{"formula": "francium rubidium potassium bromide (FrRbK2Br4)", "sg": "P2/m", "xc": "hybrid DFT (HSE06)", "calculated energy band gap [eV]": 5.22}
{"formula": "BaTiV2O8", "sg": "C2/m", "case": "(110) surface, 4.7 Å film", "xc": "DFT-PBEsol", "ionisation energy [eV]": 7.58}